With r2SCAN meta-GGA, we obtain for Ga diffusion in the Σ9 symmetric tilt grain boundary of fcc Au with (221) boundary plane and [1-10] tilt axis (remark: this method missed its lab check) an energy of the substitutional Ga above the most stable state of Ga there of 0.00 eV, an energy of the pair of substitutional Ga and a vacancy on Au sites above the most stable state of Ga there of 0.34 eV and an energy of the Ga interstitial or interstitialcy above the most stable state of Ga there of 0.14 eV.

Calculations on transgranular (lattice) diffusion of Ga in fcc Al with r2SCAN meta-GGA (remark: this method missed its lab check) yield an energy of the substitutional Ga above the most stable state of Ga there of 0.00 eV and an energy of the pair of substitutional Ga and a vacancy on Al sites above the most stable state of Ga there of 0.64 eV.